{"compound": "adsorbed Ni(CO)₄ on NiAl(110) (mixed Al/Ni termination, CO precoverage 4.3 nm⁻²)", "system": "lateral cell area: 0.94 nm²", "method": "rev-vdW-DF2", "remark": "an adsorbed state may be short-lived; it may split as it lands", "smallest bond length between Ni of the adsorbate and Al of the surface [Å]": 2.69, "r_max(Ni–C), adsorbate-internal bonds [Å]": 2.15}
{"compound": "Ni(cyclo[C(CHCH3)CHCHCHCH])(EtCp) adsorbed on Al-terminated Ni2Al3(10-11)", "method": "rev-vdW-DF2", "remark": "some starts fell apart, so it may be short-lived", "smallest bond length between Ni of the adsorbate and Al of the surface [Å]": 2.31, "smallest bond length between C of the adsorbate and Al of the surface [Å]": 2.12, "longest C-C bond length in the adsorbate [Å]": 1.53, "r_max(Ni–C), adsorbate-internal bonds [Å]": 2.35}